{"compound": "TiReC2", "space_group": "P63/mmc", "method": "DFT-PBEsol", "modulus of rigidity [GPa]": 165, "tensile modulus [GPa]": 426}
{"compound": "BeS9Si4", "space_group": "No. 136", "method": "DFT-r2SCAN", "modulus of rigidity [GPa]": 9, "tensile modulus [GPa]": 25}
{"compound": "B12LiMg2Nb3", "space_group": "No. 191", "method": "DFT-r2SCAN", "modulus of rigidity [GPa]": 159, "tensile modulus [GPa]": 373}
{"compound": "AlO3Rh", "space_group": "No. 160", "method": "DFT-r2SCAN", "modulus of rigidity [GPa]": 120, "tensile modulus [GPa]": 309}
{"compound": "Cu2O8Pd3", "space_group": "No. 12", "method": "r2SCAN+U", "modulus of rigidity [GPa]": 52, "tensile modulus [GPa]": 140}
{"compound": "MnSiP5", "space_group": "Cm", "method": "DFT-r2SCAN", "modulus of rigidity [GPa]": 117, "tensile modulus [GPa]": 271}
{"compound": "HHfIr3", "space_group": "No. 221", "method": "DFT-r2SCAN", "modulus of rigidity [GPa]": 180, "tensile modulus [GPa]": 450}
{"compound": "Ba12Ni11O33", "space_group": "No. 155", "method": "r2SCAN+U", "modulus of rigidity [GPa]": 45, "tensile modulus [GPa]": 117}
{"compound": "CuNi3O4", "space_group": "No. 65", "method": "r2SCAN+U", "modulus of rigidity [GPa]": 92, "tensile modulus [GPa]": 240}
{"compound": "RbGa3S5", "space_group": "P21/c", "method": "r2SCAN+rVV10", "modulus of rigidity [GPa]": 15, "tensile modulus [GPa]": 38}
{"compound": "P2S6Sn", "space_group": "No. 9", "method": "r2SCAN+rVV10", "modulus of rigidity [GPa]": 12, "tensile modulus [GPa]": 31}
{"compound": "B9C2N9", "space_group": "R3m", "method": "DFT-r2SCAN", "modulus of rigidity [GPa]": 413, "tensile modulus [GPa]": 920}